Ta at the fcc Cu Σ9 (221)[11̄0] symmetric tilt GB, X_Cu substitutional at the GB, distance to GB plane 2.2 Å, one X atom per 0.77 nm² by DFT (r2SCAN) (remark: this method missed its lab check) -> segregation energy from a substitutional site in bulk Cu (negative if bound) -0.07 eV